Computed values

Task: estimate the MACE-MPA-0 (machine-learned potential) result for double perovskite NbGdSr₂O₆.
Answer: bulk modulus 127 GPa

Task: estimate the r2SCAN+D3(BJ) result for Ga₂In₂S₃Se in Cm.
Answer: mean electron effective mass 0.19 electron masses

Task: estimate the PET-OMat-S (machine-learned potential) result for the (101) surface plane of Ag₃Pd₄ in I4/mmm (8.3 Å film).
Answer: surface energy 1.3 J/m²

Task: estimate the r2SCAN+D3(BJ)-ATM result for V_K× in KCsS in P4/nmm (24-atom cell, from the pure elements).
Answer: formation energy 2.9 eV